Calculated properties

We ran DFT-r2SCAN on In2BiP [P-4m2] and found that its formation energy from the elements is -0.14 eV/atom.

We ran WC on LaYAl2O6 [Imm2] and found that its calculated lowest direct band-gap energy E_dir is 4.050 eV.

When Cu2B2SSe3 [C2] (C2 order with 42% unlike pairs) is calculated with DFT-HSE06, the calculated VBM–CBM gap is 2.42 eV.

We ran MACE-MPA-0 (machine-learned potential) on Y2Pt3PdAl2 [P3m1] (-1.5% uniaxial strain along [0001]) and found that its E(ε) − E(0) is 1.894 meV/atom and its σ_uniaxial (tensile > 0) is -2.125 GPa.

When U2OsC2 [I4/mmm] (+3.6% biaxial strain in the (001) plane) is calculated with DFT-PBEsol, the total magnetic moment per atom is 0.07 Bohr magnetons per atom.

When Ti3ZrC4 [Cmmm] is calculated with OFR2, the D(E) averaged from about 0.2 eV below to about 0.2 eV above EF is 0.147 states/eV per atom.

When Na3PuO4 [Fmmm] (+3.6% biaxial strain in the (001) plane) is calculated with DFT-PBEsol (remark: doubtful: the result may have an error that comes from the set-up or the analysis), the longest Na–neighbour distance in the first coordination sphere is 2.495 Å.

When Pd5Pt [P-62m] is calculated with EAM (force field), the bulk elastic modulus is 192 GPa.

We ran PBEsol+SOC on LiNbO3-type ZnGeO3 and found that its hole effective mass (harmonic mean over directions) is 2.383 m_0.

When CdCu3O4 [Pm-3n] is calculated with SevenNet-l3i5 (machine-learned potential) (remark: without LO-TO splitting), the maximum zone-center phonon frequency (no LO-TO splitting) is 471 cm^-1.

When Fe5BPb2 [I4/mcm] is calculated with DFT-PBEsol (remark: doubtful: it relaxed to a cell whose proportions differ from the given one's by over 8%), the D(E) averaged from about 0.4 eV below to about 0.4 eV above EF is 0.969 states/eV per atom, the electron spin polarization in an energy window around EF is -56.67 % and the largest local magnetic moment (spin contribution) is 2.282 μB.

When C6H11Cl3O2 [P21/c] is calculated with DD-RSH-CAM, the calculated VBM–CBM gap is 9.91 eV.